First-principles data

* 2H-aluminum nitride, interstitial hydrogen atom next to a substitutional gallium impurity at the aluminum site, charge 0, spin 1/2, about Cs symmetry, nucleus: Al with 4 N at 1.88 to 1.90 Å, 3.97 Å from the atom with the most spin, mean of 2 alike: PBEsol on HSE06 geometries (remark: this charge is never the stable one; the isotropic part lacks core polarization) ²⁷Al isotropic hyperfine coupling constant 27.2 MHz, axial part b of the aluminum-27 hyperfine interaction (A∥ = A_iso + 2b) 2.74 MHz
* amorphous InGaZnO_x (In/Ga/Zn molar ratio 3/1/1), In atom (bonded to 5 O; to 6 O without the defect; 2.25 Å from the defect) at an O vacancy (charge +2; the missing O was bonded to 2 In and 1 Ga; nearest metals Ga at 2.1 Å, In at 2.2 Å, In at 2.3 Å, In at 3.2 Å and Zn at 3.3 Å): LAK on r2SCAN geometries (remark: such values missed their lab check, which had only other elements; a learned potential made the glass; includes a lasting rearrangement of the glass) C_Q(¹¹⁵In) -184 MHz
* HZO (HfZrO4) (Cmmm, orthorhombic), substitutional copper impurity at the hafnium site: HSE (remark: less sure for a partly filled d or f shell; the host's gap may be too narrow; this method missed its lab check) (1−/2−) defect level above the top of the valence band 1.33 eV, (1−/2−) defect level below the bottom of the conduction band 4.03 eV, (2−/3−) defect level above the top of the valence band 3.77 eV, (2−/3−) defect level below the bottom of the conduction band 1.58 eV
* quartz (silica) (P3_221, trigonal), substitutional sulfur impurity at the oxygen site next to a substitutional fluorine impurity at the oxygen site, N↑ − N↓ equivalent to 1 μB at q = 0 and 0 μB at q = -1, higher-lying local minimum at q = 0: HISS (remark: it has rearranged away from the named sites; one charge is never the lowest (negative U); one vibration describes it poorly; such barriers missed their lab check, and real ones can be far lower) classical electron capture barrier at charge 0 from the configuration coordinate diagram 0.03 eV, electron capture barrier from Marcus theory (initial charge state 0) 0.11 eV
* adsorbate-free rutile-type TiO2(110), ordered monolayer of the phosphonic acid C10H6F17O3P (R-PO(OH)2 → RPO3H* + H*, R = 1H,1H,2H,2H-perfluorodecyl, H* on a surface anion): r2SCAN+rVV10 on rev-vdW-DF2 geometries (remark: this kind of calculation missed its lab check; sensitive to the slab's thickness) most favourable monolayer density in terms of energy per molecule (of 2.09, 2.61 and 3.49) 2.09 molecules/nm²
* In-Zn-O in the amorphous phase (In:Zn at. ratio 1:1), O atom (bonded to 1 In and 3 Zn; 3.82 Å from the defect) at an O vacancy holding one H (charge -1; as H on metal; the missing O was bonded to 1 In and 3 Zn; nearest metals Zn at 2.2 Å, Zn at 2.2 Å, Zn at 2.2 Å, In at 2.3 Å and Zn at 2.7 Å): HSE06 on r2SCAN geometries (remark: such values missed their lab check; a learned potential made the glass; it may ionize in a larger cell; metals trap two of the electrons, and in HSE06 such forms are almost never as stable as charge +1) NQCC C_Q for ¹⁷O -0.67 MHz
* inward diffusive transport of nitrogen at the stepped (10-15)-oriented Ru surface, 9.9 nitrogen adatoms per square nanometer (10 per cell), all left on the surface but the most weakly bound, which moves from its best buried site no deeper than 2.15 Å to its best site 2.15 to 4.3 Å deep: rev-vdW-DF2 (remark: not checked against measurements) overall barrier height excluding zero-point energy 2.04 eV, zero-point energy correction to the barrier -0.03 eV, pre-exponential factor k0 of the rate coefficient at 300 °C 8.4e+12 s⁻¹
* zinc-blende SiGe, silicon monovacancy next to a substitutional antimony impurity at the silicon site, ordered alloy, total magnetic moment 2 μB for q = -1 and 1 μB for q = -2: r²SCAN (remark: the same atoms are lower as another defect; the spin is unsure; it has rearranged away from the named sites; this method missed its lab check) (1−/2−) defect level above the top of the valence band 0.26 eV, (1−/2−) defect level below the bottom of the conduction band 0.51 eV
* 2H-molybdenum ditelluride (P6_3/mmc, hexagonal), substitutional potassium impurity at the molybdenum site: HSE (0/1−) defect level above the top of the valence band 0.20 eV, (0/1−) defect level below the bottom of the conduction band 1.01 eV, (1−/2−) defect level above the top of the valence band 0.68 eV, (1−/2−) defect level below the bottom of the conduction band 0.53 eV
* amorphous In-Ga-Zn oxide (In:Ga:Zn = 1:3:6), O atom (of those within 4 Å) whose 1s level changes most at interstitial H (charge -1): r2SCAN ΔSCF (remark: not checked against measurements; a learned potential made the glass; without the cell's charged background, about 0.2 eV higher per unit of positive charge; some sites include a lasting rearrangement of the glass; most sites probably have a lower form) O 1s ⟨ΔEb⟩ over 32 sites (zero at the mean O binding energy of the film without defects) -0.25 eV, O 1s chemical shift with respect to the average O 1s binding energy in the defect-free film, lowest of 32 sites -0.94 eV, O 1s core-level shift (CLS) from the mean O 1s BE of the defect-free film, maximum across 32 sites 0.77 eV, relative O 1s binding energy (O mean in the defect-free film set to zero), mean across the 5 sites with 2 Ga + 1 Zn coordination -0.08 eV, relative O 1s binding energy (O mean in the defect-free film set to zero), mean across the 9 sites with 1 Ga + 2 Zn coordination -0.46 eV, relative O 1s binding energy (O mean in the defect-free film set to zero), mean across the 7 sites with 1 Ga + 3 Zn coordination 0.02 eV
* ZrSSe/SnSe2 heterobilayer (ZrSSe on top, S-Zr-Se from the bottom) with the top layer slid 7/12 of the long cell diagonal from AbC CaB stacking, bottom-up stacking notation with anions in capitals, lattice-matched by strain, the AbC AbC registry lies at 1/3: r2SCAN+rVV10 (remark: not checked against measurements) ΔE relative to AbC AbC stacking 19.01 meV per unit cell, van der Waals gap (distance between facing atomic planes) 3.211 Å, electrostatic potential jump from the vacuum below to the vacuum above -72.2 mV
* monoclinic gallium oxide, substitutional magnesium impurity at the gallium site next to a substitutional magnesium impurity at the gallium site, charge +1, spin 3/2, on the Ga site with 6 O at a mean 2.00 Å and the Ga site with 6 O at a mean 2.00 Å, about C1 symmetry, nucleus: Ga with 4 O at 1.80 to 1.91 Å, 1.91 Å from the atom with the most spin: HSE ⁶⁹Ga quadrupolar coupling constant CQ 30.7 MHz, quadrupole asymmetry parameter 0.32, atomic spin population (Voronoi partitioning) -0.005 electrons, spin-up minus spin-down s occupation in the atom's PAW sphere -0.005 electrons, p-orbital spin population in the atom's PAW sphere -0.010 electrons, atomic d spin population ρd (PAW sphere) 0.006 electrons
* polar Pca2_1 ZrO2(001) slab between two RhAl(110) electrodes held at the same potential, single-domain film of 8 cation layers, sharp interfaces, RhAl (CsCl structure) strained to the film lattice, P relative to cubic fluorite: r2SCAN+rVV10 (remark: this method missed its lab check; includes any change in the interface's bonding) change in electron Schottky barrier height on polarization reversal (P away from minus toward the electrode) -0.53 eV, λ_eff of the electrode/film interface -0.038 Å
* diffusion of B along the coincidence interface between Cu(111) and N-terminated TiN(111), 4:3 supercell match, relative rotation 30°, with the strain (-2.4% and -2.4%) applied to TiN: r²SCAN (remark: this method missed its lab check; an idealized interface) substitutional boron energy relative to the most stable boron state there 0.04 eV, energy of B in the interstitial position above its ground-state configuration there 0.00 eV
* silicon carbide (SiC) (F-43m, cubic), C vacancy at the C-core 30° Shockley partial, Burgers vector 1/6⟨112⟩, line along ⟨110⟩, glide plane (111), core structure: glide set, with its core atoms paired along the line, one defect per 12.3 Å of line: HSE06 on r2SCAN geometries (remark: not checked against measurements) equilibrium charge state q at the dislocation core for EF = E_VBM + Eg/2 1 e, stable q (bulk site, EF − EV = Eg/2) 2 e, (+1/0) transition level above the bulk valence band maximum for the defect at the dislocation core 1.28 eV, (+2/+1) transition level above the bulk valence band maximum for the defect in bulk material 1.75 eV, (+1/0) transition level above the bulk valence band maximum for the defect in bulk material 1.82 eV
* BCl* → B* + Cl* on Rh(100): rev-vdW-DF2 (remark: the saddle has no imaginary mode on a rigid slab) breaking B-Cl bond distance at the TS 2.00 Å, net QTAIM charge on the adsorbate in the transition state -0.02 e, ZPE correction to Ea,fwd -0.01 eV
* wet-etch cleavage of the B–N linkage in B(NH2)2–NHB(NH2)2 by H3PO4 in aqueous solution, a cluster model for boron nitride, microsolvated by 3 extra waters, 1 mol/L etchant, associative route: ωB97M-V/C-PCM//B3LYP-D4 (remark: this method missed its lab check; the change with temperature is unreliable; probably overstates the barrier, as another protonated group would leave first) log10 of the Eyring rate constant per bond (s⁻¹) at 80 °C and 1 M etchant 6.5, log10 of the Eyring rate constant per bond (s⁻¹) at 160 °C and 1 M etchant 5.5
* Ge(110) with adsorbed H covering the rest of the surface, band of the bend of GeH bonded to three Ge (4 modes per cell) at the reacting site after the step SiH3CH3(g) → SiH2CH3* + H* (at two bonded surface atoms (bare Ge and bare Ge)), 1.4 nm² supercell: r2SCAN+rVV10 (remark: not checked against measurements; the product may have lower forms) surface-normal component of the infrared intensity per cell 2.9 km/mol
* reduced-density amorphous InGaZnO4 (ρ = 5.24 g cm⁻³), O atom (neighbours Ga at 1.85 Å (which has 4 O), Ga at 1.93 Å (5 O), Zn at 2.12 Å (4 O), In at 2.25 Å (6 O); 3.6 Å from the defect) at an O vacancy (charge 0; the missing O was bonded to 2 In and 1 Ga; nearest metals In at 1.7 Å, In at 1.8 Å, Ga at 2.2 Å, Ga at 2.9 Å and In at 3.4 Å), smeared by 1 eV, energy axis anchored to the peak position measured for ZnO: r2SCAN with a full core hole (remark: not checked against measurements; a learned potential made the glass) peak absorption cross section at the oxygen K edge (1st peak out of 4) 0.90 Mb, O K-edge absorption cross section at the 2nd of 4 peaks 1.12 Mb, oxygen K-edge X-ray absorption cross section at peak 3 of 4 0.81 Mb, O K-edge absorption cross section at the 4th of 4 peaks 0.37 Mb
* Tb-substituted polar orthorhombic ZrO2 with Tb on 18.8% of cation sites and 4.69% of the O sites vacant to compensate it, zero pressure, one Zr26Tb6O61 SQS: HSE (remark: not checked against measurements; the polar phase is strongly distorted; a more distorted form of the stress-free polar phase is lower) bulk modulus (Voigt–Reuss–Hill average) 188 GPa, GH 81 GPa
* reaction Al(C2H5)(dmap)* → Al(dmap)* + C2H5* on Al/Cu-terminated η2-CuAl(001) (axes b < c < a), dmap: 1-dimethylamino-2-propoxide: harmonic transition-state theory on r2SCAN+rVV10//rev-vdW-DF2 (remark: the same calculation in rev-vdW-DF2 missed its lab check on barriers) log10 k_fwd (s⁻¹) at 200 °C 4.0, log10 k_fwd (s⁻¹) at 300 °C 5.5, log10 k_fwd (s⁻¹) at 400 °C 6.5, log10(k_rev/s⁻¹) at 300 °C, per site at unit coverages 3.9
* 2H-MoSe2 (P63/mmc) with Os on 4.17% of the Mo sites (6.7×10²⁰ cm⁻³), bulk layered crystal, periodic array of neutral dopants, at the undoped r2SCAN+rVV10 lattice, site symmetry mm2, no spin-orbit coupling: HSE06 on r2SCAN+rVV10 geometries (remark: not checked against measurements; another form is close in energy, and other methods may prefer it; one dopant per cell can't show mixed charge states) host-band free-carrier density normalised to the dopant density 0.00
* CuLaP2Se6 monolayer isostructural with monolayer CuInP2S6, in a form with the mobile ion in the middle plane, moved towards the phosphorus, on the polar form's lattice: GGA-PBEsol (remark: not checked against measurements) relative energy (polar phase taken as zero) 116.15 meV per 10-atom cell
* Ca/Sn co-substituted GaN in the layered hexagonal phase, kept flat, with cation-site fractions of 25% and 25%, respectively, zero pressure, one Ga24Ca12Sn12N48 SQS: LDA (remark: not checked against measurements) a 3.562 Å, unit-cell parameter c 4.650 Å
* zinc blende AlN with B on 4.17% of the cation sites and Y on 4.17% of the cation sites, stress-free, one quasi-random Al44B2Y2N48 cell: r2SCAN+rVV10 V/N_cation 20.90 Å³
* gas-phase conversion of SiClI(CH3)2 to SiClI2CH3 via protonolysis by HI with release of CH4: CCSD(T)//ωB97X-D3(BJ) ΔH_rxn at 298 K -67.3 kJ/mol
* gas-phase conversion of MoO2(OH)Cl to MoO2(OH)2 via protonolysis by H2O with release of HCl: r2SCAN-D4//ωB97X-D3(BJ) (remark: the same calculation in ωB97M-V missed its lab check on transition metals' reaction enthalpies) ΔH_rxn at 298 K 24.1 kJ/mol
* otherwise H-saturated Si(001)(2×1), reaction PH2C(CH3)3(g) → PH2* + C(CH3)3* (dissociative adsorption) at the two atoms of one dimer (bare Si and bare Si), surface cell area 2.36 nm²: HSE06-D3(BJ)//r2SCAN+rVV10 (remark: not checked against measurements) precursor-state adsorption energy before reaction (negative = bound) -1.83 eV, E_rxn (product vs. separated reactants) -2.95 eV
* an antiparallel bilayer of MgCl2 on SnS2 in AbC BaC stacking, sites lettered from the bottom, anions in capitals, strained to a common lattice: rev-vdW-DF2 (remark: not checked against measurements) Ev vs. top-surface vacuum level -6.802 eV, E_CBM − E_vac (top side) -5.339 eV
* zinc-blende gallium arsenide, arsenic monovacancy next to a substitutional selenium impurity at the arsenic site, N↑ − N↓ equivalent to 1 μB at q = +1 and 0 μB at q = 0: HSE (remark: one charge is never the lowest (negative U); one vibration describes it poorly; such barriers missed their lab check, and real ones can be far lower) classical hole capture barrier at charge 0 from the configuration coordinate diagram 0.02 eV
* hydroxylated m-HfO2(-111) (2.3 terminal OH nm⁻², 2.3 bridging OH nm⁻²), reaction O-H* + SiH2(NHtBu)2 → O-SiH2(NHtBu)* + tBuNH2 (first ligand exchange), 1.31 nm² surface cell: r2SCAN+rVV10 theoretical HOMO–LUMO gap of the thin slab before reaction (including surface states) 4.84 eV, theoretical band gap of the thin slab after the reaction step (surface states included, any gas-phase product removed) 4.61 eV
* bare GaN(10-10), band of the antisymmetric Ga-N stretch of N bonded to three Ga and Hf (mixed with the symmetric Hf-N stretch of N bonded to three Ga and Hf; the highest in wavenumber of 3 such; one mode per cell) at the reacting site after the step Hf(NMe2)4 → Hf(NMe2)3* + NMe2*, 1.0 nm² cell: GGA-PBEsol (remark: not checked against measurements; the product may have lower forms; rough, from few k-points) IR intensity per cell summed over both in-plane directions 330 km/mol